Computed values

We ran WC on the (001) surface of PdSi in Pmmn (20.0 Å film) and found that its density of states within about 0.2 eV of the Fermi level is 0.203 states/eV per atom.